Formula & Space group & Case & Method & Result \\
\hline
orthorhombic WCo & Pmma & - & r²SCAN+SOC & density of states within about 0.4 eV of the Fermi energy 0.856 states/eV per atom \\
monoclinic TaRuCu3Pt & Cm & Cm ordered phase, 33% dissimilar pairs & r2SCAN & density of states within about 0.4 eV of the Fermi energy 0.606 states/eV per atom; total-energy difference E − E(ordered R3m) 16.30 meV atom⁻¹ \\
orthorhombic MnBSbO & Pmc2_1 & - & PBEsol & density of states within about 0.4 eV of the Fermi energy 0.409 states/eV per atom; maximum local spin moment 3.397 Bohr magnetons \\
hexagonal NaFeH3 & P6_3/mmc & magnetic configuration: parallel & r²SCAN+SOC & density of states within about 0.4 eV of the Fermi energy 0.328 states/eV per atom; maximum local spin moment 2.074 Bohr magnetons; maximum absolute local orbital moment 0.105 Bohr magnetons \\
tetragonal MnGe2 & P4/mmm & alternating spin-up and spin-down (001) planes & TM & density of states within about 0.4 eV of the Fermi energy 0.445 states/eV per atom; maximum local spin moment 0.833 Bohr magnetons \\
tetragonal Y6Ga3O2 & I4/mmm & - & rMS-RPBEl & density of states within about 0.4 eV of the Fermi energy 0.390 states/eV per atom \\
tetragonal CuSn3O4 & P4mm & +1% biaxial strain parallel to (001) & r²SCAN+rVV10 & density of states within about 0.4 eV of the Fermi energy 0.202 states/eV per atom; ΔE vs. the undeformed cell 2.054 meV atom⁻¹; mean biaxial stress (tension positive) 2.132 GPa \\
tetragonal TaIrGe & P-42m & - & r2SCAN & density of states within about 0.4 eV of the Fermi energy 0.166 states/eV per atom; isotropic shear modulus μ (Hill approximation) 78.32 GPa; Young's modulus (Voigt–Reuss–Hill average) 207.7 GPa; single-crystal elastic constant C11 293.9 GPa; single-crystal elastic constant C12 157.6 GPa; single-crystal elastic constant C13 151.4 GPa \\